Computed values

crystal  symmetry  system  functional  n at 532 nm  Δn(532 nm)
LiTeF5  C2  gap: HSE06, wavelength: 532, thickness: 500  r²SCAN with independent particles and HSE06's gap, at 532 nm  1.60  0.092